compound & symmetry & method & result \\
\hline
ordered Mg$_{0.5}$Cd$_{0.5}$GeP$_2$ & I-4 & r2SCAN & density 3.793 g/cm³; mean distance to the nearest neighbour 2.387 Å; lattice constant a 5.756 Å; lattice constant c 10.72 Å; mean distance from Mg to its 4 nearest neighbours 2.529 Å; mean distance from Cd to its 4 nearest neighbours 2.571 Å \\
Cd2OTe & Pnma & r2SCAN & density 6.747 g/cm³; mean distance to the nearest neighbour 2.363 Å; lattice constant a 6.396 Å; lattice constant b 3.998 Å; mean distance from the Te site to its 5 nearest neighbours 2.976 Å \\
Zr$_2$O & P-3m1 & r2SCAN & density 6.827 g/cm³; mean distance to the nearest neighbour 2.320 Å; lattice constant a 3.275 Å; lattice constant c 5.198 Å; mean distance from the Zr site to its 3 nearest neighbours 2.320 Å \\
Pb$_2$ZnPdLa & I-4m2 & r2SCAN & density 9.709 g/cm³; mean distance to the nearest neighbour 2.892 Å; lattice constant a 4.580 Å; lattice constant c 11.82 Å; mean distance from the Pb site to its 5 nearest neighbours 2.772 Å \\
VRb$_3$O$_4$ & P-43m & r2SCAN & density 3.403 g/cm³; mean distance to the nearest neighbour 2.121 Å; lattice constant a 5.659 Å; mean distance from the Rb site to its 4 nearest neighbours 2.776 Å \\
AgRbBr$_2$ & P4/nmm & r2SCAN & density 4.277 g/cm³; mean distance to the nearest neighbour 2.868 Å; lattice constant a 5.234 Å; lattice constant c 10.01 Å; mean distance from the Rb site to its 14 nearest neighbours 3.919 Å \\
PtRh3 & Pmm2 & r2SCAN & density 14.75 g/cm³; mean distance to the nearest neighbour 2.700 Å; lattice constant a 2.713 Å; lattice constant b 4.448 Å; lattice constant c 4.700 Å; mean distance from the Rh site to its 12 nearest neighbours 2.716 Å \\
Sc4Si3GeO14 & Pm & r2SCAN & density 3.708 g/cm³; mean distance to the nearest neighbour 1.713 Å; lattice constant a 4.954 Å; lattice constant b 7.604 Å; lattice constant c 7.089 Å; β of the conventional cell 109.9 ° \\
SnPt$_6$Nb & P4/mmm & r2SCAN & density 17.88 g/cm³; mean distance to the nearest neighbour 2.782 Å; lattice constant a 3.992 Å; lattice constant c 8.053 Å; mean distance from the Pt site to its 12 nearest neighbours 2.831 Å \\
CsRbTl2Hg2S4 & P2 & r2SCAN & density 5.463 g/cm³; mean distance to the nearest neighbour 2.671 Å; lattice constant a 7.426 Å; lattice constant b 5.780 Å; lattice constant c 8.192 Å; β of the conventional cell 91.57 ° \\
Zn$_5$Ni$_4$Cu & P4/mmm & r2SCAN & density 8.840 g/cm³; mean distance to the nearest neighbour 2.491 Å; lattice constant a 2.688 Å; lattice constant c 16.26 Å; mean distance from the Cu site to its 8 nearest neighbours 2.570 Å \\
In$_2$STe$_2$ & Imm2 & r2SCAN & density 5.046 g/cm³; mean distance to the nearest neighbour 2.582 Å; lattice constant a 4.394 Å; lattice constant b 12.79 Å; lattice constant c 6.052 Å; mean distance from the In site to its first shell of neighbours 2.421 Å \\